According to hybrid DFT (HSE06), MgPb4Te3Se2 (I4mm, #107) has a volume of 31.4 Å³ per atom.